DFT results

MACE-MPA-0 (machine-learned potential) gives gallium aluminum oxide (GaAlO3) (space group Pmn21, #31) (-1% equibiaxial strain in (001)) a strain energy E_s of 1.351 meV per atom and a ⟨σ_∥⟩ (tension positive) of -1.494 GPa.

GFN1-xTB (tight binding) predicts that anatase TiO2 (space group I41/amd) (+1.5% shear strain between [100] and [001]) has a strain energy E_s of 0.270 meV per atom and a shearing stress of 0.603 GPa.

DFT-PBEsol predicts that ε-iron monosilicide (-1.5% axial strain in the [111] direction) has a strain energy E_s of 3.157 meV per atom and a σ_uniaxial (tensile > 0) of -6.241 GPa.

SevenNet-l3i5 (machine-learned potential) gives Al2AsSb (space group P-4m2) (+3% biaxial strain in the (001) plane) a strain energy E_s of 10.44 meV per atom and a ⟨σ_∥⟩ (tension positive) of 2.010 GPa.

MACE-MPA-0 (machine-learned potential) gives RhSb3 (space group Im-3) (+2.4% biaxial strain in the (001) plane) a strain energy E_s of 18.23 meV per atom and a ⟨σ_∥⟩ (tension positive) of 4.469 GPa.

PET-MAD-S 1.6 (machine-learned potential) predicts that lithium lutetium aluminum selenide (LiLu4AlSe8) (space group F-43m, #216) (+2.4% equibiaxial strain in (110)) has a strain energy E_s of 8.725 meV per atom and a ⟨σ_∥⟩ (tension positive) of 2.280 GPa.

DFT-PBEsol gives Ba2CuO2Cl (space group R-3m, #166) ((0001) in-plane biaxial strain of +2%, no out-of-plane cell relaxation) a strain energy E_s of 6.177 meV per atom and a ⟨σ_∥⟩ (tension positive) of 2.143 GPa.

DFT-r2SCAN predicts that indium aluminum arsenide (In6AlAs7) (space group Cm, #8) (under uniaxial strain of +1.6% in the [100] direction, other dimensions fixed) has a strain energy E_s of 1.983 meV per atom and a σ_uniaxial (tensile > 0) of 1.425 GPa.

DFT-r2SCAN gives scandium zinc aluminum oxide (ScZnAlO4) (space group R3m, #160) (-2.4% equibiaxial strain in (0001)) a strain energy E_s of 13.48 meV per atom and a ⟨σ_∥⟩ (tension positive) of -8.732 GPa.

DFT-PBEsol gives Ge3Si3N8 (space group C2) (+3% biaxial strain in the (100) plane) a strain energy E_s of 17.47 meV per atom and a ⟨σ_∥⟩ (tension positive) of 9.082 GPa.

PET-MAD-S 1.6 (machine-learned potential) predicts that a 2D sheet of GaSbBr6 (biaxially strained in plane by +3%) has a strain energy E_s of 7.462 meV per atom and a mean normal membrane stress (tension positive) of 0.756 N/m.

PET-OMat-S+D3(BJ) (machine-learned potential) predicts that chalcopyrite cadmium silicon arsenide ((001) in-plane biaxial strain of +4.5%, no out-of-plane cell relaxation) has a strain energy E_s of 39.67 meV per atom and a ⟨σ_∥⟩ (tension positive) of 5.295 GPa.

DFT (LDA) predicts that tin disulfide (SnS2) (space group I-42d, #122) ((100) in-plane biaxial strain of -4.5%, no out-of-plane cell relaxation) has a strain energy E_s of 25.62 meV per atom and a ⟨σ_∥⟩ (tension positive) of -3.844 GPa.

DFT-PBE predicts that Sb2AsPO10 (space group C2, #5) (under uniaxial strain of +1.5% in the [001] direction, other dimensions fixed) has a strain energy E_s of 1.847 meV per atom and a σ_uniaxial (tensile > 0) of 3.307 GPa.

SevenNet-0 (machine-learned potential) predicts that platinum mercury oxide (PtHgO2) (space group P21/c, #14) (-1% axial strain in the [010] direction) (remark: doubtful: it relaxed to a cell whose proportions differ from the given one's by over 8%) has a strain energy E_s of 0.140 meV per atom and a σ_uniaxial (tensile > 0) of -0.283 GPa.

r2SCAN+D3(BJ) gives CaFCl (space group P4/nmm, #129) (-0.75% equibiaxial strain in (001)) a strain energy E_s of 0.658 meV per atom and a ⟨σ_∥⟩ (tension positive) of -0.679 GPa.

PET-OMat-S (machine-learned potential) predicts that the Mn-Fe-Pt compound MnFePt6 (space group P4/mmm, #123) (+2% equibiaxial strain in (001)) has a strain energy E_s of 7.806 meV per atom and a ⟨σ_∥⟩ (tension positive) of 4.121 GPa.

SevenNet-0 (machine-learned potential) gives Si5C3Ge2 (space group I-4m2, #119) (+3% equibiaxial strain in (001)) (remark: doubtful: it relaxed to a cell whose proportions differ from the given one's by over 8%) a strain energy E_s of 12.71 meV per atom and a ⟨σ_∥⟩ (tension positive) of 4.860 GPa.

MACE-MPA-0 (machine-learned potential) gives niobium dioxide (NbO2) (space group Pbca, #61) (+2% equibiaxial strain in (001)) a strain energy E_s of 8.581 meV per atom and a ⟨σ_∥⟩ (tension positive) of 6.145 GPa.

DFT-PBE predicts that SrPbTi2O6 (space group P4/mmm) (+0.75% biaxial strain in the (001) plane) has a strain energy E_s of 1.295 meV per atom and a ⟨σ_∥⟩ (tension positive) of 2.374 GPa.

PET-OMat-S (machine-learned potential) gives MnS (space group I-4m2) (-2% biaxial strain in the (001) plane) (remark: doubtful) a strain energy E_s of 2.486 meV per atom and a ⟨σ_∥⟩ (tension positive) of -0.910 GPa.

GFN1-xTB (tight binding) predicts that W3MoS2Se6 (space group Pm) (+1.5% uniaxial strain along [010]) has a strain energy E_s of 2.108 meV per atom and a σ_uniaxial (tensile > 0) of 2.383 GPa.

MACE-MPA-0 (machine-learned potential) predicts that ordered Cd0.4Hg0.4Zn0.2Te (space group R3m, #160) (+1.5% equibiaxial strain in (0001)) has a strain energy E_s of 3.338 meV per atom and a ⟨σ_∥⟩ (tension positive) of 0.989 GPa.

PBE+D3(BJ) predicts that ordered In0.2Ga0.4Al0.4As (space group I-4m2, #119) ((001) in-plane biaxial strain of +3%, no out-of-plane cell relaxation) has a strain energy E_s of 18.59 meV per atom and a ⟨σ_∥⟩ (tension positive) of 3.907 GPa.